Calculations on tetragonal CaRuFeP2 in I-4m2 (in the SrRuFeP2 lattice) with HSE06 hybrid DFT yield a density of states within about 0.2 eV of the Fermi level of 0.301 states/eV per atom.

Calculations on hexagonal ScPdSn in P-62m (uniaxial strain ∥ [0001]: -2%) with WC yield a density of states within about 0.2 eV of the Fermi level of 0.381 states/eV per atom.

Calculations on monoclinic SnTa2Te5Se in Cm with optB86b-vdW yield a density of states within about 0.2 eV of the Fermi level of 0.441 states/eV per atom.

Calculations on monoclinic CuZr in Cm (uniaxial strain ∥ [001]: -3%) with r2SCAN meta-GGA yield a density of states within about 0.2 eV of the Fermi level of 0.881 states/eV per atom, an energy relative to the unstrained cell of 3.507 meV/atom and a uniaxial stress, positive in tension of -2.161 GPa.

Calculations on orthorhombic Co2Ag3Ni3 in Amm2 with SCAN+rVV10 yield a density of states within about 0.2 eV of the Fermi level of 0.638 states/eV per atom, a spin polarisation near the Fermi level of -54.78 % and a largest spin moment on one atom of 2.002 μB.

Calculations on Ba2CaRuSe6 in I4/m (-2.4% biaxial strain in the (001) plane) with GGA-PBEsol yield a density of states within about 0.2 eV of the Fermi level of 0.599 states/eV per atom, a largest spin moment on one atom of 0.000 μB, an energy relative to the unstrained cell of 14.29 meV/atom and a mean in-plane stress, positive in tension of -3.928 GPa.

With PBEsol+SOC, we obtain for Y4InGaN2 in P-6m2 a density of states within about 0.2 eV of the Fermi level of 0.601 states/eV per atom.

With SCAN+rVV10, we obtain for tetragonal La3ZnN in P4/mmm a density of states within about 0.2 eV of the Fermi level of 0.869 states/eV per atom.

With GGA-PBEsol, we obtain for FeCo3Ni4 in Immm (on the lattice of FePt3Ni4) a density of states within about 0.2 eV of the Fermi level of 1.358 states/eV per atom, a spin polarisation near the Fermi level of -76.16 % and a largest spin moment on one atom of 2.798 μB.

Calculations on orthorhombic LaRuSi2 in Cmcm (in the LaFeSi2 lattice) with vdW-DF-C09 yield a density of states within about 0.2 eV of the Fermi level of 0.557 states/eV per atom.

With MS0, we obtain for cubic K2TaBr6 in Fm-3m (uniaxial strain ∥ [110]: +1.2%) a density of states within about 0.2 eV of the Fermi level of 1.000 states/eV per atom.

Calculations on tetragonal HfNi2Zn in P4/mmm with DFT-LDA yield a density of states within about 0.2 eV of the Fermi level of 0.640 states/eV per atom, a mean Fermi velocity of 4.025 10⁵ m/s, a shear modulus (Hill average) of 58.18 GPa, a Young's modulus (Hill average) of 158.5 GPa, an elastic constant C11 of 224.9 GPa and an elastic constant C12 of 170.5 GPa.

With GGA-PBEsol, we obtain for tetragonal Sc3Ni2Ag in P4/mmm a density of states within about 0.2 eV of the Fermi level of 0.727 states/eV per atom.

Calculations on monoclinic Ag2Cu3CoSn2 in Pm with GGA-PBEsol yield a density of states within about 0.2 eV of the Fermi level of 0.517 states/eV per atom.

With r2SCAN meta-GGA, we obtain for tetragonal ZrRhAl5 in P4/mmm (-2.4% biaxial strain parallel to (100)) a density of states within about 0.2 eV of the Fermi level of 0.294 states/eV per atom and a mean in-plane stress, positive in tension of -7.713 GPa.

Calculations on tetragonal CdIr2Ga2 in P4/mbm with GGA-PBEsol yield a density of states within about 0.2 eV of the Fermi level of 0.261 states/eV per atom.

With BEEF-vdW, we obtain for monoclinic GeSi5C2 in Pm (remark: doubtful: the k-mesh, or the interpolation on it, may be too coarse) a density of states within about 0.2 eV of the Fermi level of 0.192 states/eV per atom.

With GGA-PBEsol, we obtain for orthorhombic LuFeGe2 in Cmcm (-4.5% biaxial strain parallel to (001)) a density of states within about 0.2 eV of the Fermi level of 0.820 states/eV per atom, an energy relative to the unstrained cell of 23.50 meV/atom and a mean in-plane stress, positive in tension of -6.292 GPa.

With r2SCAN meta-GGA, we obtain for orthorhombic WTi2Al3 in Amm2 (in the WTi2Si3 lattice) a density of states within about 0.2 eV of the Fermi level of 0.731 states/eV per atom.

With GGA-PBEsol, we obtain for Rh3Ni7 in C2/m (+2% biaxial strain in the (100) plane) a density of states within about 0.2 eV of the Fermi level of 1.697 states/eV per atom, a spin polarisation near the Fermi level of -37.92 %, a largest spin moment on one atom of 0.696 μB, an energy relative to the unstrained cell of 11.53 meV/atom and a mean in-plane stress, positive in tension of 8.220 GPa.

With MN15-L, we obtain for Y4Ag3Zn in P4/mmm (+2% biaxial strain in the (001) plane) a density of states within about 0.2 eV of the Fermi level of 0.879 states/eV per atom.

With r2SCAN meta-GGA, we obtain for hexagonal Nb5Ta in P-62m (in the Hf5Ta lattice) a density of states within about 0.2 eV of the Fermi level of 1.707 states/eV per atom.

With rev-vdW-DF2, we obtain for Pd7Cu in I4/mmm a density of states within about 0.2 eV of the Fermi level of 1.497 states/eV per atom.

Calculations on Pd5Cu3 in P4/mmm (+1.5% shear strain between [100] and [001]) with rVV10 yield a density of states within about 0.2 eV of the Fermi level of 1.093 states/eV per atom.